hcp Zr by r²SCAN => density 6.441 g/cm³, mean distance to the nearest neighbour 3.187 Å, lattice constant a 3.246 Å, lattice constant c 5.156 Å, shortest distance from Zr to another atom 3.187 Å; vs measured: density 6.57 g/cm³ (hcp, 293 K), a = 3.232, c = 5.148 Å (α)